Simulation summary

## monoclinic potassium tetrachloridoferrate(III) (P2₁/c), (0 0 1) facet, 9.7-Å-thick slab
r2SCAN results
electron affinity: 5.59 eV

## rutile-type silicon dioxide, (1 0 0) facet, 6.3-Å-thick slab
revTPSS results
electron affinity: 3.77 eV
experiment: SiO2 (amorphous): electron affinity 0.9 eV (300 K, approximate)

## orthorhombic scandium sesquiselenide (Fddd), (0 0 1) facet, 5.7-Å-thick slab
r2SCAN results
electron affinity: 3.87 eV

## Mg₂Sc₂MnS₆, (110)-cut slab, approximately 10 Å thick, indexed in the ordered unit cell, with O on the outermost S sites
r2SCAN results
electron affinity: 2.65 eV

## rhombohedral cadmium carbodiimide (R3̄m), (112̄0) facet, 15.9-Å-thick slab
GAM results
electron affinity: 2.70 eV

## tetragonal AgBSe₂ (I4̄2d), (1 1 0) facet, 6.0-Å-thick slab
TM results
electron affinity: 3.73 eV

## tetragonal Cs₂PbCl₂Br₂ (I4/mmm), (1 0 0) facet, 14.0-Å-thick slab
LDA results
electron affinity: 2.78 eV

## cubic PbTe₂ (Pa3̄), (0 0 1) facet, 15.3-Å-thick slab
r2SCAN results
electron affinity: 3.69 eV